First-principles data

According to r2SCAN meta-GGA, Zr3PbC2 [P63/mmc] has a cell volume per atom of 16.8 Å³/atom.
According to the study of adsorption in HSE06 (starting from r2SCAN's structures), the (001) surface of Ca2V2O7 [P-1] has an OH adsorption energy (HSE06) of 2.13 eV.
According to r2SCAN meta-GGA, RuRh2 [Amm2] has an incompressibility of 299 GPa.
At the the study of adsorption in BEEF-vdW (on RPBE's structures) level, the (011) surface of Sc4Si2N [Immm] (slab: large) shows a Bayesian error estimate σ for the adsorption energy of oxygen (BEEF-vdW) of 0.41 eV.